Simulation summary

Crystal & Case & Theory & Remark & Result \\
\hline
substitutional fluorine impurity (F_O) in an amorphous oxide of In and Zn in the atomic ratio 5:1 & charge +1, as a fluoride ion, with F bonded to Zn at 1.98 Å, In at 2.10 Å & r2SCAN meta-GGA & a learned potential made the glass & highest harmonic frequency from a partial Hessian of the defect atoms only 444 1/cm; q$_{Bader}$ of that F -0.79 e \\
amorphous InGaZnO$_{4}$ with one O atom replaced by F & charge +1, as a fluoride ion, with F bonded to Ga at 1.87 Å, Zn at 2.18 Å, In at 2.29 Å & r2SCAN meta-GGA & a learned potential made the glass & highest harmonic frequency from a partial Hessian of the defect atoms only 481 1/cm; q$_{Bader}$ of that F -0.80 e \\
single H₂O (molecular or dissociated into 2 OH) in a-GaZnO (Ga:Zn = 1:2) & charge 0, as two hydroxyls, with O bonded to Zn at 1.98 Å, Zn at 2.00 Å, Zn at 2.11 Å, and O bonded to Zn at 1.89 Å, Zn at 1.94 Å, Zn at 2.22 Å & r2SCAN meta-GGA & a learned potential made the glass & highest harmonic frequency from a partial Hessian of the defect atoms only 3690 1/cm; average Bader charge of those O atoms -1.27 e \\
substitutional fluorine impurity (F_O) in an amorphous oxide of In and Ga in the atomic ratio 1:2 & charge +1, as a fluoride ion, with F bonded to Ga at 1.98 Å, Ga at 1.98 Å & r2SCAN meta-GGA & a learned potential made the glass & highest harmonic frequency from a partial Hessian of the defect atoms only 371 1/cm; q$_{Bader}$ of that F -0.79 e \\
F_O defect in a-In-Ga-Zn-O with a cation ratio of In:Ga:Zn = 10:1:1 & charge +1, as a fluoride ion, with F bonded to Ga at 1.87 Å, Zn at 2.14 Å & r2SCAN meta-GGA & a learned potential made the glass & highest harmonic frequency from a partial Hessian of the defect atoms only 460 1/cm; q$_{Bader}$ of that F -0.80 e \\
O interstitial in amorphous In-Ga-Zn-O (In:Ga:Zn = 1:3:6) & charge -2, as an oxide ion, with O bonded to Zn at 1.98 Å, Ga at 2.08 Å, Zn at 2.10 Å, In at 2.22 Å, Zn at 2.29 Å & r2SCAN meta-GGA & a learned potential made the glass; a lower form exists & highest harmonic frequency from a partial Hessian of the defect atoms only 474 1/cm; q$_{Bader}$ of that O -1.31 e \\
Cl_O defect in a-In-Ga-Zn-O with a cation ratio of In:Ga:Zn = 5:1:6 & charge +1, as a chloride ion, with Cl bonded to Zn at 2.38 Å, Zn at 2.44 Å, Zn at 2.44 Å & r2SCAN meta-GGA & a learned potential made the glass & highest harmonic frequency from a partial Hessian of the defect atoms only 227 1/cm; q$_{Bader}$ of that Cl -0.65 e \\